- orthorhombic SiGeO₂S₂ (Cmmm): MACE-MPA-0 (machine-learned potential) min. optical phonon freq. at Γ (imag. as negative) -82.17 cm^-1
- orthorhombic Zn₂CdS₃ (Imm2), (100) in-plane biaxial strain of +0.5%: DFT (PBE) min. optical phonon freq. at Γ (imag. as negative) 63.04 cm^-1, ε∞ (isotropic average) 6.063, long-wavelength refractive index n∞ averaged over polarisation directions 2.462
- orthorhombic AlInAsSb (Pmm2): SevenNet-0+D3(BJ) (machine-learned potential) min. optical phonon freq. at Γ (imag. as negative) 69.44 cm^-1
- Sn4GeSiO8 (P3m1): MACE-MPA-0 (machine-learned potential) min. optical phonon freq. at Γ (imag. as negative) -152.1 cm^-1
- trigonal W₂SeTe₃ (P3m1): PET-OMAD-S+D3(BJ) (machine-learned potential) min. optical phonon freq. at Γ (imag. as negative) 30.80 cm^-1
- hexagonal CdTe, (0001) in-plane biaxial strain of +2%: DFT (PBE) min. optical phonon freq. at Γ (imag. as negative) 28.77 cm^-1
- cubic TiMnLa₂S₆ (Fm-3m): MACE-MPA-0 (machine-learned potential) min. optical phonon freq. at Γ (imag. as negative) -151.8 cm^-1
- rhombohedral CrLiSSe (R3m): PET-OMat-S (machine-learned potential) min. optical phonon freq. at Γ (imag. as negative) 160.0 cm^-1
- trigonal Te (P3₂21), +1.6% [1-100] uniaxial strain: SevenNet-l3i5 (machine-learned potential) min. optical phonon freq. at Γ (imag. as negative) 54.85 cm^-1
- rutile RuO₂, +1% [001] uniaxial strain: GFN1-xTB (tight binding) min. optical phonon freq. at Γ (imag. as negative) 146.3 cm^-1
- trigonal MoHfN₂ (P-3m1): PET-OMAD-S (machine-learned potential) min. optical phonon freq. at Γ (imag. as negative) 133.9 cm^-1
- HfAlC2 (P4/mmm): PET-OMat-S (machine-learned potential) min. optical phonon freq. at Γ (imag. as negative) 189.4 cm^-1
- quartz (SiO₂) (P3₁21), at 20 GPa: non-SCC DFTB (tight binding) min. optical phonon freq. at Γ (imag. as negative) 144.9 cm^-1
- orthorhombic Al₃CuNiRu (Cmcm): SevenNet-0 (machine-learned potential) (remark: doubtful: it relaxed to a cell whose proportions differ from the given one's by over 8%) min. optical phonon freq. at Γ (imag. as negative) -51.16 cm^-1
- rhombohedral Sn₆Cu₅Co (R-3): SevenNet-l3i5 (machine-learned potential) min. optical phonon freq. at Γ (imag. as negative) 48.15 cm^-1
- trigonal Pb₂GeSn (P3m1): SevenNet-l3i5 (machine-learned potential) min. optical phonon freq. at Γ (imag. as negative) 16.15 cm^-1
- tetragonal AlGa₂ScN₄ (P-42m): MACE-MPA-0+D3(BJ) (machine-learned potential) min. optical phonon freq. at Γ (imag. as negative) 163.4 cm^-1
- MoS₂, two-dimensional structure, uniaxial ε = -0.5% along the shortest lattice translation: DFT (PBE) min. optical phonon freq. at Γ (imag. as negative) 276.7 cm^-1
- β-Ge3N4 (P63/m): WC min. optical phonon freq. at Γ (imag. as negative) 86.71 cm^-1
- Hf₂Y₂O₇ pyrochlore, at 8 GPa: DFT (PBEsol) min. optical phonon freq. at Γ (imag. as negative) 80.15 cm^-1
- rhombohedral ZnHgSeTe (R3m), (10-10) in-plane biaxial strain of -2%: Stillinger-Weber (force field) min. optical phonon freq. at Γ (imag. as negative) 56.79 cm^-1
- orthorhombic TiSiO₄ (Cmmm): optB88-vdW min. optical phonon freq. at Γ (imag. as negative) 109.2 cm^-1
- monoclinic VTi₂HfN₄ (P2/m): PET-OMat-S (machine-learned potential) min. optical phonon freq. at Γ (imag. as negative) -65.22 cm^-1
- tetragonal Pd₂LaGe₂ (I4/mmm), at 2 GPa: PET-MAD-S 1.6 (machine-learned potential) min. optical phonon freq. at Γ (imag. as negative) 72.06 cm^-1
- wurtzite InSb (P6₃mc): DFT (PBEsol) min. optical phonon freq. at Γ (imag. as negative) 28.51 cm^-1
- tetragonal AuCrV₂ (P4/mmm): MACE-MPA-0 (machine-learned potential) (remark: doubtful: it relaxed to a cell whose proportions differ from the given one's by over 8%) min. optical phonon freq. at Γ (imag. as negative) 60.61 cm^-1
- tetragonal NbP (I4₁md): DFT (PBE) min. optical phonon freq. at Γ (imag. as negative) 179.4 cm^-1
- 4H-Ge (P6₃/mmc), strained +5.4% in shear between [1-100] and [11-20]: Tersoff (force field) min. optical phonon freq. at Γ (imag. as negative) 73.57 cm^-1
- trigonal InGaCu₂O₄ (P-3m1): DFT (PBEsol) min. optical phonon freq. at Γ (imag. as negative) 41.25 cm^-1
- orthorhombic Sn₂Si₅ (Imma): PET-OMat-S (machine-learned potential) min. optical phonon freq. at Γ (imag. as negative) 11.45 cm^-1
- trigonal NbTaCN (P3m1): PET-MAD-S 1.6 (machine-learned potential) min. optical phonon freq. at Γ (imag. as negative) 122.1 cm^-1
- tetragonal BiCd₄YO₄ (P4/mmm): DFT (PBE) min. optical phonon freq. at Γ (imag. as negative) 11.92 cm^-1